Simulation summary

adsorbed rhodium cluster of 6 atoms on clean TaC(100), most favorable lying-down configuration by r2SCAN+rVV10 => minimum Rh-Rh interatomic distance in the cluster 2.78 Å, d_min(C_surf) 1.92 Å, sum of the Bader charges of the cluster atoms -1.98 e, Hirshfeld net spin population N↑ − N↓ of the cluster 0.0 μB, adhesion energy relative to the free cluster frozen in its supported geometry (positive = bound) 21.03 eV
cubic Pd (space group Fm-3m, cubic), Cl bound to a monovacancy, nearest neighbors of Cl: 12 Pd by RPBE on rescaled r2SCAN geometries (remark: not checked against measurements; run without spin, though r2SCAN would give the crystal moments) => interstitial Cl–vacancy binding energy without zero-point correction (positive = attractive) 2.82 eV, trapping energy of interstitial chlorine at the vacancy (positive if trapping is favourable, including r2SCAN zero-point energy) 2.86 eV
SiBrCl3* on Si-terminated TiSi2(021) (C49 phase, cell with a < c < b) by RPBE//rev-vdW-DF2 (remark: the same calculation in rev-vdW-DF2 missed its lab check) => adsorbate binding energy (negative = attractive) 0.21 eV, E_f (vs. HCl(g), SiH4(g), HBr(g), H2(g)) -2.51 eV
β-Si3N4(0001) surface with OH and NH densities of 6.0 and 6.0 nm⁻², respectively, reaction O-H* + Hf(NMe2)4 → O-Hf(NMe2)3* + HNMe2 (Hf(NMe2)4 = tetrakis(dimethylamido)hafnium) at a full inhibitor layer of (dimethylamino)trimethylsilane (bound by SiMe3(NMe2) + H* → SiC3H9* + C2H7N; 2.0 per nm²), 1.50 nm² periodic slab model by rev-vdW-DF2//r2SCAN+rVV10 (remark: not checked against measurements; from a constrained structure, not a true saddle; the slab has a lower form) => ΔE‡ relative to the separated reactants 0.95 eV, barrier height measured from the adsorbed state 1.41 eV, TS energy on the inhibited surface relative to that on the uninhibited surface, each at its best site 1.82 eV
aqueous Si–Si oxidation with HO2⁻ as the oxidant at the SiH2-Si edge unit of a Si(100) cluster model (ten-atom Si cage, dangling bonds saturated with hydrogen), multistep oxidation in 1 M etchant with 3 extra explicit solvent waters by PBE0-D3(BJ)/SMD//B3LYP-D4 (remark: this method missed its lab check) => Δ‡G at 25 °C (greatest increase from the reactants or any preceding local minimum) 40.7 kJ mol⁻¹, log10 of the per-bond transition state theory rate in s⁻¹ at 25 °C in 1 M etchant 5.7
interstitial H near a-SiO2 on a-InGaZnO4, model 2, 3.5 Å deep in the amorphous InGaZnO4 measured from interface #2, number of bonds: 1 to O for charge +1 e, 1 to Ga and 1 to In for charge -1 e by TASK (remark: one site in one model; shallow levels aren't counted; its depth differs with its charge) => stable charge q between the valence and conduction band edges of a-InGaZnO4 1 e
the reaction CH3CH2CH2C* → CH3CH2CHC* + H* on Si-terminated tetragonal WSi2(112) by harmonic transition-state theory on r2SCAN+rVV10//rev-vdW-DF2 (remark: the same calculation in rev-vdW-DF2 missed its lab check on barriers) => log10 of the forward rate constant in s⁻¹ at 200 °C 2.3, log10 of the forward rate constant in s⁻¹ at 300 °C 4.2, log10 of the forward rate constant in s⁻¹ at 400 °C 5.6, common logarithm of the rate constant of the back reaction in s⁻¹ per site, at 300 °C and unit coverages 3.8
Σ39 (752)[-111] symmetric tilt grain boundary in fcc Rh by DFT-r2SCAN (remark: this method missed its lab check) => γGB 1.557 J/m^2, interface excess volume per area 0.28 Å
clean amorphous InGaZnO4 surface, Si atom (in Cl3Si; bonded to 3 Cl, and to O of the surface) of reacted SiCl4 (split into Cl3Si (on O and Zn) and Cl (on Ga)), at a coverage of 0.86/nm² by r2SCAN ΔSCF on r2SCAN+rVV10 geometries (remark: its lab check passed, but had no case like this; one small patch, and a learned potential made the glass; other products may be lower) => BE(Si 2p3/2) relative to E_vac of the surface prior to adsorption (single-line experimental calibration) 109.18 eV
bare Cu(111) slab, reaction [C4H9S]* + TaCl5 → Cl* + [C4H9S]TaCl4 at a full inhibitor layer of butanethiol (bound by BuSH → C4H9S* + ½ H2; 6.1 per nm²), 1.48 nm² supercell, gas pressure 10 Pa by transition-state theory on r2SCAN+rVV10 (remark: not checked against measurements; from a constrained structure, not a true saddle; the top may be a constrained point on the way into the layer; with estimated vibrations) => Arrhenius activation energy of the reaction from the adsorbed state at 400 °C 4.42 eV, base-10 logarithm of the Arrhenius A factor for reaction from the adsorbed precursor state in s⁻¹ at 400 °C 12.8, log10(k/s⁻¹) from the adsorbed state at 400 °C -20.3, log10 of the fraction of impinging molecules that react at 400 °C -34.2
As dangling bond (backed by one As, one Ga and one In) with added Cl near the interface of Al2O3 on As-terminated In0.5Ga0.5As(001), 0.9 Å deep in In0.5Ga0.5As, interface 1, top As-terminated In0.5Ga0.5As(001)/Al2O3 interface by DFT-r2SCAN (remark: one site in one model; one charge is only metastable; a lower structure may be missing; the passivant doesn't stay bonded at the defect; the defect moves or rebonds away from this site; a nearby site is lower; a lower state of another sort isn't counted; the same calculation in HSE06 missed its lab check) => 0/-1 trap level above the In0.5Ga0.5As valence band edge -0.52 eV
Sb⁻ formation from gaseous Sb(CF3) by electron attachment with loss of neutral CF3 by r2SCAN-D4//ωB97X-D3(BJ) (remark: not checked against measurements) => minimum energy thermochemically required for the reaction at 0 K 0.88 eV
rocksalt (RS) Al0.75Sc0.25N supercell with 12.5 substitutional Ca atoms per 100 cation sites and 4.17 compensating vacancies per 100 N sites, 0 GPa, Al30Sc12Ca6N46 quasirandom supercell, single configuration by HSE06 on r2SCAN+rVV10 geometries (remark: the same calculation in r2SCAN+rVV10 missed its lab check) => energy relative to the wurtzite phase 127.1 meV per formula unit
originally adsorbate-free bixbyite Y2O3(111) following oxygen-to-chlorine exchange (0.5 O removed per nm², 2 Cl added per O removed), in-plane supercell area: 1.94 nm2 by r2SCAN+rVV10 => shift of the vacuum level from the unmodified surface, relative to the potential deep in the slab 0.33 eV
dissociative electron ionisation of an isolated CrO(OH) molecule into Cr(OH)⁺, atomic oxygen and 2 outgoing electrons by CCSD(T)//ωB97X-D3(BJ) (remark: not checked against measurements; some of this molecule's thresholds have a large triples correction) => minimum energy thermochemically required for the reaction at 0 K 13.19 eV
freestanding (010)-oriented Hf0.5Zr0.5O2 thin film 6 cation layers thick, cut from the ferroelectric orthorhombic Pca2_1 phase, clean slab, biaxial strain of -3%, polar axis along c, alternating Hf/Zr layers by HSE06 on r2SCAN+rVV10 geometries (remark: not checked against measurements) => surface energy per unit area (mean of both faces, relative to the equally strained crystal) 1.8 J/m^2, E_rel (ref. bulk m-phase, P21/c, at zero strain) 621.4 meV per cation, bulk energy difference ΔE (equally strained parent crystal minus unstrained monoclinic P21/c) 149.2 meV per cation, absolute electrostatic potential energy difference between the vacuum regions on either side of the slab 0.00 eV
α-Al2O3 (space group R-3c), Si on O's site, charge +4, Si relaxed off the site, like an interstitial beside a vacancy, no free-carrier scattering, 1e20 defects/cm³, averaged over directions by r2SCAN + T-matrix and Boltzmann transport (remark: this method missed its lab check on dopants that give free carriers; the defect's scattering is probably a little low) => lattice thermal conductivity (T = 300 K, boundary mean free path Λb = 20 nm) 9.29 W/m-K, lattice thermal conductivity (T = 300 K, boundary mean free path Λb = 100 nm) 13.8 W/m-K, lattice thermal conductivity (T = 300 K, boundary mean free path Λb = 1000 nm) 20.3 W/m-K
cleavage of hydrogen from surface-bound SiH3Cl, with SiH2Cl and H both staying adsorbed, on NiSi2(111) terminated by silicon by RPBE//rev-vdW-DF2 => transition-state energy relative to the gas-phase reactant 0.77 eV
cubic Nb (space group Im-3m, cubic), nitrogen interstitial defect by RPBE + defect scattering theory => residual resistivity per atomic percent in the dilute limit 4.73 μΩ cm per at.%
rearranged form of α-cristobalite SiO2(101) with NH2, after replacing 4.9 NH2 per nm² by Cl, reaction NH2(surface) + HCl(g) → Cl(surface) + NH3(g), in-plane supercell area: 1.63 nm2 by RPBE//r2SCAN+rVV10 (remark: not checked against measurements; the surface is metastable, as it has a lower form) => mean ΔE_rxn from zero up to this coverage -0.32 eV, avg. reaction energy, initial coverage 3.7 nm⁻², final coverage as stated -0.27 eV
cubic C (space group Fd-3m, cubic), defect pair of a substitutional silicon atom and a hydrogen interstitial defect, lowest-energy configuration for each charge state by DD-r2SCAN => relaxation volume in charge state +1 with the Fermi level at the valence band maximum 12.9 Å³, relaxation volume for q = +1, EF at the CBM 13.8 Å³, min. slope of formation energy vs. (001) biaxial tensile strain across orientational variants of the defect, q = +1, EF = VBM -677 meV/%, biaxial strain coefficient of the defect formation energy ((001) plane, tensile positive), highest value over all orientations, charge state +1, Fermi energy at the valence-band edge -673 meV/%, strain derivative of the defect formation energy for uniaxial stress along [110] (tensile strain positive), charge state +1, EF at the VBM, minimum over defect orientations -404 meV/%, max. dE_f/dε over orientations (uniaxial stress ∥ [110], tensile ε > 0, q = +1, EF = E_VBM) -263 meV/%
gas-phase reaction Si(CH3)3(N(CH3)2) + C6H5OH → Si(CH3)3(OC6H5) + HN(CH3)2, second reactant: a molecular model of a phenolic hydroxyl; surface modeled: an oxidised carbon mask, or a resist by transition-state theory with Eckart tunneling on PW6B95-D3(BJ)//ωB97X-D3(BJ) (remark: not checked against measurements; part of the path wasn't followed, so the barrier may be higher) => log10 k at 100 °C (high-pressure limit, k in cm³ molecule⁻¹ s⁻¹) -23.5, log10 k at 200 °C (high-pressure limit, k in cm³ molecule⁻¹ s⁻¹) -22.1, log10 k at 300 °C (high-pressure limit, k in cm³ molecule⁻¹ s⁻¹) -21.1, log10 k at 400 °C (high-pressure limit, k in cm³ molecule⁻¹ s⁻¹) -20.4
gas-phase reaction Hf(CH3)2Cp2 + B(OH)(OSiH3)2 → Hf(OB(OSiH3)2)(CH3)2Cp + CpH, second reactant: a molecular model of boron's hydroxyl; surface modeled: silica by ωB97M-V//ωB97X-D3(BJ) (remark: not checked against measurements) => ΔrH(298 K) 7.7 kJ mol⁻¹, ΔG of reaction at 100 °C and 1 bar 0.4 kJ mol⁻¹, ΔG of reaction at 200 °C and 1 bar -0.6 kJ mol⁻¹, ΔG of reaction at 300 °C and 1 bar -1.3 kJ mol⁻¹, ΔG of reaction at 400 °C and 1 bar -1.9 kJ mol⁻¹
unpassivated Mo(110) surface, reaction SiMe3(NMe2) → SiMe3* + NMe2* (dissociative adsorption), 1.12 nm² simulation cell by r2SCAN+rVV10 => change in zero-point energy on adsorption, before reaction -0.02 eV, ZPE(product) − ZPE(separated reactants) -0.07 eV
magnesium-doped wurtzite ZnO (4.17% of cation sites), 0 GPa, Zn46Mg2O48 quasirandom supercell, single configuration by DFT-HSE06 (remark: not checked against measurements) => basal-plane static dielectric constant at fixed strain 7.97, static dielectric tensor component ε33 at fixed strain 8.91
bimolecular gas-phase abstraction step CH3 + RhCl(CO)2 → CH3Cl + Rh(CO)2 by transition-state theory with Eckart tunneling on ωB97M-V//ωB97X-D3(BJ) (remark: not checked against measurements; the pair may be trapped as a complex) => log10 k at 100 °C (high-pressure limit, k in cm³ molecule⁻¹ s⁻¹) -17.7, log10 k at 200 °C (high-pressure limit, k in cm³ molecule⁻¹ s⁻¹) -16.8, log10 k at 300 °C (high-pressure limit, k in cm³ molecule⁻¹ s⁻¹) -16.2, log10 k at 400 °C (high-pressure limit, k in cm³ molecule⁻¹ s⁻¹) -15.7
loss of one Cl atom from adsorbed AlCl2 to the Ru(0001) surface, leaving AlCl* and Cl* by harmonic transition-state theory on optB88-vdW//rev-vdW-DF2 (remark: the same calculation in rev-vdW-DF2 missed its lab check on barriers) => log10 of the forward rate constant in s⁻¹ at 200 °C 11.7, log10 of the forward rate constant in s⁻¹ at 300 °C 11.8, log10 of the forward rate constant in s⁻¹ at 400 °C 11.9, common logarithm of the rate constant of the back reaction in s⁻¹ per site, at 300 °C and unit coverages 8.7
cubic ordered Si0.5Ge0.5 (space group F-43m, cubic), Ge primary knock-on atom (PKA), primary knock-on atom with 4 bonds to Si, given 17.2 eV of kinetic energy along [0.32 -0.48 1], 26° from head-on with a bonded neighbor, aimed 1.1 Å wide of the Si atom 2.2 Å ahead, one 144-atom simulation at 0 K by PBEsol on r2SCAN geometries (remark: not checked against measurements) => maximum potential energy along the trajectory relative to the perfect crystal 12.43 eV
gaseous SiHClBr2, name: dibromochlorosilane by ωB97X-D3(BJ) => θ(Br–Si–H) 109 deg, θ(Cl–Si–H) 109 deg
chlorine substituting for oxygen in amorphous indium gallium zinc oxide (In:Ga:Zn = 2:2:1), O site, originally CN = 3 with r(O–Ga) = 1.82, 1.86 Å and r(O–Zn) = 1.95 Å, EC − EF = 0, w.r.t. ½Cl2 and ½O2 by DD-PBE0 (remark: a learned potential made the glass; not checked against measurements; one site in one model; includes a lasting rearrangement of the glass) => formation energy at charge -1 2.67 eV
the gas-phase dissociative electron attachment e⁻ + Sn(NHMe)(NEtMe) → Sn(NEtMe)⁻ + NHMe by ωB97M-V//ωB97X-D3(BJ) (remark: not checked against measurements) => minimum energy thermochemically required for the reaction at 0 K 2.25 eV
gas-phase dissociative electron attachment e⁻ + HfF2(NMe2)2 → HfF2(NMe2)⁻ + NMe2 by PBE0-D3(BJ)//ωB97X-D3(BJ) (remark: not checked against measurements) => minimum energy thermochemically required for the reaction at 0 K 3.23 eV